First-principles data

Q: What does scalar-relativistic PBE0 give for an isolated Zn⁰–Kr⁰ atom pair (pair energy minus the sum of the isolated-atom energies, lowest state found) (remark: not checked against measurements)?
A: The energy relative to the separated atoms at R = 1.2 Å is 52.02 eV, the energy relative to the separated atoms at R = 1.3 Å is 35.14 eV, the energy relative to the separated atoms at R = 1.4 Å is 23.99 eV, the energy relative to the separated atoms at R = 1.5 Å is 16.55 eV, the energy relative to the separated atoms at R = 1.6 Å is 11.58 eV and the energy relative to the separated atoms at R = 1.8 Å is 5.930 eV.

Q: What does DFT (r2SCAN) give for an O atom (bonded to 2 Ga and 1 Zn; 3.42 Å from the defect) at an O vacancy (charge 0; the missing O was bonded to 2 Ga and 1 Zn; nearest metals Ga at 1.7 Å, Ga at 1.8 Å, Zn at 1.9 Å, Zn at 2.9 Å and Zn at 3.6 Å) in low-density amorphous InGaZnO₄ (5.24 g/cm³) (remark: not checked against measurements; a learned potential made the glass; with the core hole its sign may differ)?
A: The initial-state chemical shift of the O 1s binding energy from its mean in the defect-free film is 0.04 eV and the initial-state contribution to the O 1s binding energy shift, referenced to the same atom with no defect present is 0.05 eV.

Q: What does harmonic transition-state theory on r2SCAN+rVV10//rev-vdW-DF2 give for NH₃(a) + F(a) → NH₂(a) + HF(a) on an ε-TaN(101̄1) slab terminated by N atoms (remark: the same calculation in rev-vdW-DF2 missed its lab check on barriers; the saddle has no imaginary mode on a rigid slab; a reactant or product has no intact minimum)?
A: The 200 °C forward rate constant per site at unit coverages, log10(k/s⁻¹) is -9.8, the 300 °C forward rate constant per site at unit coverages, log10(k/s⁻¹) is -5.9 and the 400 °C forward rate constant per site at unit coverages, log10(k/s⁻¹) is -3.2.

Task: estimate the DFT (PBEsol) result for the band of the wag of GeH2 bonded to two Si (mixed with the twist of GeH2 bonded to two Si; one mode per cell) at the reacting site before the step Cl* + H* → HCl(g) (with both atoms from the first of two neighbouring top atoms that aren't dimerised (SiH-Cl and GeH-H); each site atom also has an outer H) on otherwise hydrogen-saturated 2×1 silicon (001) surface (2.4 nm² supercell) (remark: not checked against measurements; rough, from few k-points).
Answer: total in-plane IR intensity per cell (both components added) 420 km/mol

Task: estimate the r2SCAN + defect scattering theory result for copper-site ruthenium (RuCu) in monoclinic CuAl [C2/m] (Cu 2a site, β = 125°) (remark: not checked against measurements).
Answer: Tr(Δρ0)/(3c) (c → 0) 11.6 μΩ cm per at.%, a-axis residual resistivity per atomic percent in the dilute limit 17.8 μΩ cm per at.%, residual resistivity increase per at.% of defects along [010], dilute limit 7.43 μΩ cm per at.% and Δρ0,c per at.% in the dilute limit 10.6 μΩ cm per at.%

Task: estimate the RPBE//rev-vdW-DF2 result for the surface reaction H₂_ads + O_ads → OH_ads + H_ads on Mo(321).
Answer: transition-state energy relative to the separately adsorbed reactants 0.80 eV

Task: estimate the r2SCAN + a Boltzmann size-effect model result for tetragonal Nb₃Be₂ [P4/mbm] (single-crystalline, (100) top surface, I ∥ [001], specularity parameter p = 0 at all surfaces) (remark: not checked against measurements; its bulk resistivity comes from a calculation that missed its lab check).
Answer: square-wire resistivity at 295 K and 5 nm linewidth 39.2 micro-ohm cm, square-wire resistivity at 295 K and 10 nm linewidth 34.0 micro-ohm cm and square-wire resistivity at 295 K and 20 nm linewidth 31.6 micro-ohm cm

Q: What does r2SCAN + a Boltzmann size-effect model give for ZrMo₂ Laves phase ((111) single crystal, in-plane transport perpendicular to [101̄], fully diffuse surface scattering (p = 0)) (remark: not checked against measurements; its bulk resistivity comes from a calculation that missed its lab check)?
A: The ρ_film (5 nm, 295 K) is 22.4 micro-ohm cm, the ρ_film (10 nm, 295 K) is 17.9 micro-ohm cm and the ρ_film (20 nm, 295 K) is 15.4 micro-ohm cm.

Q: What does ωB97X-D3(BJ) give for gaseous LaCl2(NMe2)⁺ (doublet, cation of: dichloro(dimethylamido)lanthanum)?
A: The net Hirshfeld charge on the La atom is 1.12 e, the partial charge per Cl atom (Hirshfeld) is -0.24 e, the Hirshfeld charge on the NMe2 ligand is 0.36 e, the Hirshfeld Nα − Nβ for the La atom is 0.03, the per-atom Cl Hirshfeld spin population is 0.00 and the sum of Hirshfeld atomic spin populations over the dimethylamido ligand is 0.96.

Q: What does r2SCAN+rVV10 give for a short-circuited capacitor of tetragonal P4mm KNbO₃(001) with Ru-terminated RuAl(001) electrodes (tFE = 17 cation layers, NbO₂-terminated, RuAl (CsCl type) strained to the FE lattice, sharp interfaces, single domain) (remark: not checked against measurements; the electrode is strained by up to 5.8%)?
A: The out-of-plane strain at the film centre with respect to bulk constrained to the same in-plane lattice is -0.8 %.

Task: estimate the rev-vdW-DF2 result for a 4-layer stack of InSe in AbbA BaaB AbbA BaaB stacking (stacking written from the bottom layer up, anion sites capitalized) (remark: not checked against measurements).
Answer: out-of-plane distance between the interfacial atomic planes of layers 1 and 2 from the bottom 3.075 Å, out-of-plane distance between the interfacial atomic planes of layers 2 and 3 from the bottom 3.069 Å and out-of-plane distance between the interfacial atomic planes of layers 3 and 4 from the bottom 3.075 Å

Q: What does one-shot HSE06 on r2SCAN+rVV10 orbitals and geometries give for a free-standing (111) film of 5 cation layers cut from cubic (Fm-3m) HfO2 (at +3% biaxial strain, bare, held to its symmetry) (remark: not checked against measurements)?
A: The bulk energy change from the unstrained monoclinic (P21/c) phase to the parent crystal at the slab's strain is 295.2 meV per cation.

Q: What does rev-vdW-DF2 give for an ordered monolayer of the alcohol C8H18O (R-OH → RO* + H*, R = octyl, H* on a surface anion) on clean α-Al₂O₃(0001) surface (areal density 3.41 nm⁻², 2-molecule supercell) (remark: protons moved, so the layer isn't quite the equation's product; a surface atom has sunk, which raises the work function, and another form may be as low)?
A: The number of gauche torsions along the tails, Ng is 0 per cell, the average number of bonds between adsorbate and surface, Nb is 1 per molecule and the avg. bond length, adsorbate O to substrate Al is 1.82 Å.

Task: estimate the RPBE ΔSCF on r2SCAN+rVV10 geometries result for a Cl atom (in ClGe; bonded to Ge) of reacted GeCl4 (split into ClGe (on Ir) and 3 × Cl (on Ir)) on Ir(111) slab with a p(2×2) array of O adatoms in threefold fcc positions (¼ monolayer) (surface coverage 0.98 nm⁻²) (remark: not checked against measurements; other products may be lower).
Answer: Cl 2p3/2 XPS chemical shift referenced to Cl bonded to Ge in the free GeCl₄ molecule after addition of the adsorbate-free surface's work function -2.61 eV

Q: What does DFT (r2SCAN) give for titanium-site yttrium (YTi) in tetragonal lead(II) titanate [P4mm] (remark: this charge state isn't settled)?
A: The Bader charge of the Y atom in charge state +1 is 2.22 e and the Bader charge of the Y atom in charge state -1 is 2.18 e.

Task: estimate the rev-vdW-DF2 result for orthorhombic titanium monosilicide(100) surface [Pnma] (outer planes as cut: Ti/Si/Si/Ti at depths of 0.0/0.9/1.4/2.3 Å, axes: 6.5 × 3.6 × 5.0 Å) (remark: not checked against measurements).
Answer: electron work function 3.29 eV

Task: estimate the a collision-limit estimate on r2SCAN-D4//PBE0-D3(BJ) result for the gas-phase reaction GaH3(PH3) → GaH3 + PH3 (remark: not checked against measurements).
Answer: log10 of the upper limit to the high-pressure-limit rate constant (s⁻¹) at 200 °C 9.9, log10 of the upper limit to the high-pressure-limit rate constant (s⁻¹) at 300 °C 10.9 and log10 of the upper limit to the high-pressure-limit rate constant (s⁻¹) at 400 °C 11.6

Task: estimate the PBEsol on r2SCAN geometries result for Ni on Si's site in Ti5Si3 [P63/mcm] (rich limits set by the pure elements or spontaneous vacancies, ignoring other compounds) (remark: not checked against measurements; a lower electronic state may exist).
Answer: dissolution energy of Ni from bulk Ni (Ti-rich) -0.43 eV and dissolution energy of Ni from bulk Ni (Si-rich) 1.81 eV

Q: What does hybrid DFT (HSE06) give for tungsten-site niobium adjacent to selenium-site nitrogen (NbW–NSe) in 2H-tungsten(IV) selenide [P6₃/mmc] (2H, expt. lattice constants, q = 0, Cs defect symmetry)?
A: The interatomic distance d_N–W from the defect N, averaged over 2 adjacent W atoms is 1.980 Å.

Q: What does PBE0-D3(BJ) give for the gas-phase reaction [Y(NEt2)3]2 → 2 Y(NEt2)3 (remark: not checked against measurements)?
A: The enthalpy of dissociation at 298 K is 215.9 kJ/mol and the molar reaction entropy Δ_rS_m at 298 K and 1 bar is 214 J/(mol K).

Q: What does optB88-vdW//rev-vdW-DF2 give for Al(CH₃CH(CH₃)O)Cl₂/γ-TiAl(110) (Al termination) (remark: the same calculation in rev-vdW-DF2 missed its lab check on binding energies)?
A: The harmonic free energy of adsorption at 10 Pa and 200 °C is -1.24 eV, the harmonic free energy of adsorption at 10 Pa and 300 °C is -0.95 eV and the harmonic free energy of adsorption at 10 Pa and 400 °C is -0.66 eV.

Task: estimate the HISS result for an N vacancy near the interface of Si3N4 on Si(001) (0.3 Å into the amorphous Si3N4 from interface 1, at a site bonded to 3 Si, Fermi level at the VBM of Si, against N2 molecules) (remark: one site in one model; the carrier is trapped on other atoms nearby; the defect moves or rebonds away from this site; not converged with the cell's size; not checked against measurements).
Answer: defect formation energy in charge state 0 3.44 eV

Q: What does r2SCAN+rVV10 give for a coherent epitaxial Zn film on Mo(100) (overlayer coverage Θ = 1 monolayer) (remark: the slab's magnetism may be an artefact)?
A: The work function is 4.26 eV, the min. distance, first deposited layer to substrate molybdenum atoms is 2.66 Å, the first-layer Bader charge per atom is -0.13 e and the magnitude of the topmost atomic layer's Hirshfeld magnetic moment per atom (spin only) is 0.00 μ_B.

Q: What does transition-state theory on rev-vdW-DF2//r2SCAN+rVV10 give for MoCl5 adsorbed on a full inhibitor layer of ethanol (bound by EtOH + OH* → C2H5O* + H2O; 3.4 per nm²) on a-SiO₂ (4.1 OH/nm²) (1.45 nm² surface unit cell) (remark: not checked against measurements; one patch of a glass that a learned potential made; the slab has a lower form; with estimated vibrations)?
A: The log10 k_des (k_des in s⁻¹) for desorption of the intact molecule at 250 °C is 12.6.

Task: estimate the DFT (r2SCAN) result for an In atom (bonded to 5 O; 2.59 Å from the defect) at interstitial H (charge +1; as a hydroxyl; nearest metals In at 2.6 Å, In at 2.6 Å, In at 2.7 Å, In at 3.2 Å and In at 3.5 Å) in a-In–Ga–Zn–O with cation ratio In:Ga:Zn = 4:1:1 (remark: not checked against measurements; a learned potential made the glass; the structure isn't a minimum in HSE06; without the cell's charged background, about 0.2 eV higher per unit of positive charge; with the core hole its sign may differ).
Answer: initial-state chemical shift of the In 1s binding energy from its mean in the defect-free film 0.14 eV and initial-state contribution to the In 1s binding energy shift, referenced to the same atom with no defect present 0.08 eV

Task: estimate the r2SCAN + harmonic transition-state theory result for chlorine diffusing interstitially in cubic gold dialuminide [Fm3̄m] (exposed to Cl₂ at 1 bar, extrapolated from infinite dilution, ignoring compound formation) (remark: not checked against measurements; the barrier differs much at the rougher settings that chose the path; reaching this path from the most stable site may cost more).
Answer: base-10 logarithm of the permeability in atoms per meter per second at 100 °C -17.1, base-10 logarithm of the permeability in atoms per meter per second at 400 °C -1.5 and base-10 logarithm of the permeability in atoms per meter per second at 800 °C 5.8

Q: What does DD-RSH-CAM give for aluminum-site zinc (ZnAl) in monoclinic GaAl₇N₈ [Cm] (ordered alloy, Wyckoff position 2a, coordinated by 4 N at an average distance of 1.90 Å) (remark: a lower state may be missing; this method missed its lab check on levels)?
A: The FWHM at 300 K of the luminescence from electron capture by a centre of charge 0 is 0.61 eV.

Q: What does r2SCAN+rVV10//rev-vdW-DF2 give for Al(C2H5)3 adsorbed on Al-terminated Al3Ta(110) (remark: the same calculation in rev-vdW-DF2 missed its lab check on binding energies; some starts fell apart, so it may be short-lived)?
A: The harmonic free energy of adsorption at 10 Pa and 200 °C is -0.13 eV, the harmonic free energy of adsorption at 10 Pa and 300 °C is 0.17 eV and the harmonic free energy of adsorption at 10 Pa and 400 °C is 0.47 eV.

Task: estimate the transition-state theory on optB88-vdW//r2SCAN+rVV10 (no better than guessing on published processes) result for the initial uptake of HfCl4 after the inhibitor bis(dimethylamino)dimethylsilane (100 Pa; a layer with a one-molecule gap in each cell wherever it stays) on bare Cu(111) versus amorphous SiO2 with 4.1 OH per nm² (precursor at 10 Pa) (remark: r2SCAN+rVV10 missed its lab check on sticking probabilities; first steps on ideal surfaces, not a film's selectivity; one patch of a glass that a learned potential made; the limits are for a further step that takes 1 s or no time; the slab has a lower form; this approach missed its lab check on selectivity; uptake on SiO2 may be too high).
Answer: lower limit of log10 of the uptake-rate ratio Cu(111)/SiO₂ at 150 °C -8.0, lower limit of log10 of the uptake-rate ratio Cu(111)/SiO₂ at 250 °C -9.1, lower limit of log10 of the uptake-rate ratio Cu(111)/SiO₂ at 350 °C -9.6, upper limit of log10 of the uptake rate on Cu(111) over that on SiO₂ at 150 °C 0.1, upper limit of log10 of the uptake rate on Cu(111) over that on SiO₂ at 250 °C 0.5 and upper limit of log10 of the uptake rate on Cu(111) over that on SiO₂ at 350 °C 1.0

Q: What does r2SCAN+rVV10//rev-vdW-DF2 give for the reaction Ru(C2H5)Cp(CO)2* + O* → Ru(CH3CH)Cp(CO)2* + OH* on Ru(0001) precovered with 5.0 O per nm² (1.59 nm² cell) (remark: the same calculation in rev-vdW-DF2 missed its lab check on clean surfaces' barriers; the clean surface's cell may differ in width)?
A: The transition-state energy relative to that on the clean surface, both referenced to the gas phase is 1.05 eV.

Q: What does ωB97X-D3(BJ) give for gaseous Ta(iPr)F4 (name: tetrafluoro(isopropyl)tantalum)?
A: The distance from the tantalum centre to a ligand carbon atom is 2.126 Å, the center-to-ligand d_min(Ta–F) is 1.869 Å, the longest Ta–F distance from the central atom to a ligand is 1.887 Å, the smallest C–Ta–F valence angle is 90 °, the maximum bond angle θ(C-Ta-F) is 114 ° and the smallest F–Ta–F bond angle is 89 °.

Q: What does hybrid DFT (HSE06) give for a missing gallium atom adjacent to gallium-site iron (VGa–FeGa) in wurtzite gallium mononitride [P6₃mc] (charge -2, spin 3, about C1 symmetry, nucleus: Ga with 4 N at 1.92 to 1.96 Å, 5.54 Å from the atom with the most spin) (remark: the isotropic part lacks core polarization)?
A: The gallium-69 contact hyperfine constant is -17.3 MHz and the Ga-69 dipolar hyperfine constant A_dip (A∥ = A_iso + 2A_dip) is -0.13 MHz.